Computed values

| Compound | Space group | System | Method | Remark | Result |
|---|---|---|---|---|---|
| gas-phase reaction CH3 → CH2 + H | - | - | PBE0-D3(BJ) | - | reaction enthalpy for bond cleavage at 298 K 453.9 kJ mol⁻¹; ΔS of reaction at T = 298 K and p = 1 bar 115 J/(mol K) |
| isolated Ru adatom on W(110) whose top layer contains Sb at a fraction of 1/4 | - | - | transition-state theory on r2SCAN+rVV10 | not checked against measurements; the adatom is metastable, as it's lower once it enters or rearranges the surface; the adatom is partly embedded, or the surface buckles under it; the added element's arrangement is assumed; the prefactor is assumed, and may be tenfold off; only a scale, as the barrier is under 3 kT | k_ex per path, adatom ↔ surface atom (T = 400 °C) 2.1e+11 s⁻¹ |
| gaseous SnCl4(PH3)⁻ | - | doublet, anion of: tetrachloro(phosphine)tin | ωB97X-D3(BJ) | - | largest Cl–Sn–P bond angle 169 deg |
| gas-phase reaction Al(C2H5)Br2 → Al(C2H5)Br + Br | - | - | a collision-limit estimate on CCSD(T)//PBE0-D3(BJ) with Lindemann falloff | not checked against measurements | log10 of an upper bound on the rate constant in s⁻¹ at 300 °C, in 100 Pa of N2 -21.3 |
| the reaction Co(Me-amd)2* → Co(CH3NC(CH2)NCH3)(Me-amd)* + H* on Si-terminated CoSi2(111) | - | Me-amd: N,N'-dimethylacetamidinate | r2SCAN+rVV10//rev-vdW-DF2 | the same calculation in rev-vdW-DF2 missed its lab check; may be bound too weakly, as this method favours another spin | intrinsic activation energy of the surface step, from the adsorbed reactant 0.56 eV; transition-state energy referenced to the vapor-phase reactant -3.65 eV |
| lone Al atom adsorbed on H-covered Si(100)-2×1 (two H per dimer, one on each Si atom) | - | - | PBEsol | the same calculation in r2SCAN+rVV10 missed its lab check on metal adatoms | adatom adsorption energy, E_ads = E(slab+atom) − E(slab) − E(atom) -1.775 eV |
| Cl on O's site in amorphous In-Ga-Zn oxide (In:Ga:Zn = 3:1:1) | - | charge +1, as a chloride ion, with Cl bonded to Ga at 2.26 Å, Ga at 2.55 Å, In at 2.62 Å | r2SCAN | a learned potential made the glass | highest defect-mode frequency in the harmonic, fixed-host approximation 320 cm-1; Bader charge of that Cl -0.65 e |
| alpha-quartz SiO2 | P3221 | As on Si's site next to C on O's site, charge 0, spin 1/2, about C1 symmetry, nucleus: O with 2 Si at 1.60 to 1.61 Å, 2.87 Å from the atom with the most spin | r2SCAN on HSE06 geometries | in a test radical the isotropic part was over 25% off the all-electron value | ¹⁷O isotropic hyperfine coupling constant -4.67 MHz; oxygen-17 anisotropic hyperfine constant b, defined by A∥ = a + 2b -3.68 MHz |